Calculated properties

At the LAK + Landauer transport level, the fcc Ir Σ9 (114)[1-10] symmetrical tilt grain boundary containing Al (dopant on Ir site, 3.19 dopant atoms/nm²) (remark: the same calculation in r2SCAN missed its lab check on pure metals' clean boundaries; a lower structure may exist; may not be converged) shows a specific resistance added to the clean boundary's of 0.119 fΩ m², a specific resistance of 0.688 fΩ m², a mean electron reflection probability of 58.1 % and a Landauer conductance per area of 0.8448 ×10¹⁵ S/m².
At the PBEsol + Landauer transport level, Mn at the Σ3 (112)[1-10] symmetric tilt grain boundary in fcc Rh (substituting for Rh, 1.41 solute atoms per nm²) (remark: the same calculation in r2SCAN missed its lab check on pure metals' clean boundaries; the solute hardly binds there; the solute's site lies off the boundary plane; what a magnetic solute adds depends strongly on the functional; may not be converged) shows a specific resistance added to the clean boundary's of 0.039 fΩ m², a specific resistance of 0.425 fΩ m², a mean electron reflection probability of 49.4 % and a Landauer conductance per area of 1.162 ×10¹⁵ S/m².